First-principles data

compound & space group & case & theory & mean atomic volume [Å³ per atom] \\
\hline
triclinic Mg$_3$Zn$_3$S$_5$Se & P1, No. 1 & under uniaxial strain of -2.4% in the [100] direction & PET-OMAD-S (machine-learned potential) & 21.2 \\
tetragonal CuGa$_2$SbS$_2$ & I-4m2, No. 119 & - & DFT (r2SCAN) & 21.9 \\
trigonal Nb$_2$W$_3$Mo$_4$ & P-3m1, No. 164 & - & DFT (r2SCAN) & 16.2 \\
FePt4Ni2Pd & Pm & - & DFT-PBEsol & 13.6 \\